crystal; symmetry; case; observed; method; result
InGaZnO4; R3m; +1.5% shear strain between [0001] and [11-20]; unstrained InGaZnO4 (R-3m): band gap 3.5 eV (single crystal); evGW0@PBEsol; calculated Eg 3.18 eV
Ba4Zn2SbAsBi2; Cm; -; -; r²SCAN+D3(BJ)-ATM; formation energy from the elements -0.99 eV atom⁻¹